- AlLiS2 in No. 122: optPBE-vdW formation energy from the elements -1.5 eV atom⁻¹
- Al5As5Bi2Ga2 in No. 160: HSE (remark: doubtful: it includes the strain energy of another functional's geometry) formation energy from the elements -0.4 eV atom⁻¹
- RuSiY in No. 187: RPA@r2SCAN formation energy from the elements -0.6 eV atom⁻¹
- AlCl5Cs2 in No. 107: AM05 formation energy from the elements -1.8 eV atom⁻¹
- LiNa2SbSe4 in No. 82: GGA-PBEsol (remark: doubtful: it relaxed to a cell whose proportions differ from the given one's by over 8%) formation energy from the elements -0.7 eV atom⁻¹
- OSe2 in No. 5: optPBE-vdW (remark: doubtful: it relaxed to a cell whose proportions differ from the given one's by over 8%) formation energy from the elements -0.2 eV atom⁻¹
- AsLaMn in No. 129: r2SCAN+D3(BJ) (remark: doubtful) formation energy from the elements -0.9 eV atom⁻¹
- CuHfZr2 in No. 123: BEEF-vdW formation energy from the elements -0.1 eV atom⁻¹